Crystal; System; Method; Remark; Result
SiO₂(101) surface (α-cristobalite) bearing 4.9 OH/nm² as single silanols; "reaction O-WCl4* + NH3 → O-WCl3(NH2)* + HCl (co-reactant's ligand exchange; following O-H* + WCl5 → O-WCl4* + HCl; the grafted W is bonded to one O and one OH of the surface), 1.63 nm² surface cell"; transition-state theory on rev-vdW-DF2//r²SCAN+rVV10; "r2SCAN+rVV10 missed its lab check on barriers; a lower path may exist; the products lie above the transition state; the saddle may be that of another motion"; "log10(k/s⁻¹) from the adsorbed state at 100 °C -4.4; log10(k/s⁻¹) from the adsorbed state at 200 °C -0.4; log10(k/s⁻¹) from the adsorbed state at 300 °C 2.2; log10(k/s⁻¹) from the adsorbed state at 400 °C 4.0"
β-Si3N4(0001) with 6.0 OH and 6.0 NH per nm²; etch step (*N)2(*NH)Si(OH) + HF(g) + NH3(g) → (*N)(*NH)SiF(OH) + *NH + NH3(g) (HF breaking the Si-N back bond (to *N), with NH3 as the proton's relay), 1.50 nm² cell; transition-state theory on r²SCAN+rVV10; "this method missed its lab check on barriers; a higher saddle may lie on the way; a proton is already shared or passed in the adsorbed state; the saddle covers only a later part of the step; the surface is metastable, as it has a lower form"; "log10(k/s⁻¹) for barrier crossing from the adsorbed state at 25 °C -10.6; log10(k/s⁻¹) for barrier crossing from the adsorbed state at 250 °C -0.1; log10(k/s⁻¹) for barrier crossing from the adsorbed state at 600 °C 5.5"